r2SCAN+rVV10 gives the etch step (*O)3Si(OH) + HCl(g) → (*O)3SiCl + H2O(g) (HCl replacing OH) on amorphous SiO2 with 4.1 OH per nm² (at a site where one Si atom starts bonded to O at 1.59, O at 1.61, O at 1.64, O at 1.65 Å, 1.45 nm² cell) (remark: not checked against measurements; one patch of a glass that a learned potential made; one site of one small amorphous model; the surface is metastable, as it has a lower form) an E_ads before reaction (negative = bound) of -0.52 eV, a reaction energy ΔE = E(separated products) − E(separated reactants) of 0.51 eV, an overall reaction energy at the most favorable site found, separated reactants to separated products of 0.44 eV, an E(adsorbed products) − E(separated reactants) of 0.28 eV and a ΔE_des of the gaseous product of 0.23 eV.